First-principles data

Within GGA-PBEsol, Hf$_2$Ti$_3$SiCN$_3$ (Imm2, #44) is found to have an atomic volume of 12.6 Å3/atom.
Pb$_2$CoZnS$_4$ (P4/mmm, #123) was studied in GGA-PBEsol, where its atomic volume equals 24.1 Å3/atom.
A sheet of InSe (-0.8% uniaxial strain in its plane, at right angles to a shortest lattice vector) was studied in GGA-PBE, where its average nearest-neighbor distance ⟨d$_{NN}$⟩ equals 2.677 angstrom, its thickness between the outermost atoms equals 5.388 angstrom, its min. Se–1NN distance equals 2.677 angstrom, its longest Se–neighbour distance in the first coordination sphere equals 2.682 angstrom and its in-plane transverse strain equals 0.227 %.
Within HSEsol, a freestanding sheet of GeSe is found to have a VBM depth below vacuum of 4.48 eV.
Within DFT-LDA, NiAl$_3$ (R$\bar{3}$m, #166) (-0.75% isotropic strain within the (0001) plane) is found to have a DOS within ~0.2 eV of E$_F$ of 0.294 states/eV per atom, a ⟨v$_F$⟩ of 7.265 10⁵ m/s, an elastic strain energy of 0.777 meV atom⁻¹ and a direction-averaged in-plane stress σ$_{ip}$ (positive for tension) of -1.371 GPa.
TiO$_2$ (P3$_2$21, #154) (+1.5% biaxial (0001) strain at constant perpendicular cell length) was studied in GFN1-xTB (tight binding) (remark: doubtful), where its m$_h$* (harmonic average over directions) equals 2.695 mₑ. When unstrained TiO2 (anatase, I41/amd) is measured, the hole mass is 0.8 m_e (298 K).
Within PBE+D3, K4HBr3 (P4/mmm) is found to have a ΔE$_f$ of -1.53 eV per atom.
Ba$_3$HfTi$_2$O$_9$ (Amm2, #38) was studied in GGA-PBEsol, where its ΔE$_f$ equals -3.34 eV per atom.